First-principles data

compound	space group	theory	remark	enthalpy of mixing ΔH_mix from the P1 end members Ge2CSi7 and SnGe2Si7 [meV per atom]
SnGe4CSi14	No. 1	revPBE	doubtful: it includes the strain energy of another functional's geometry	7.259